{"formula": "a free-standing (-111) film of 6 cation layers cut from monoclinic (P21/c) ZrO2", "case": "with 2 H2O taken up on each face, doped with 1 Si for Zr per 44 Å² cell, dopants in the middle layers", "xc": "PBEsol on r2SCAN+rVV10 geometries", "remark": "not checked against measurements; sensitive to the arrangement of H", "absolute change in vacuum-level offset upon doping [eV]": 0.41}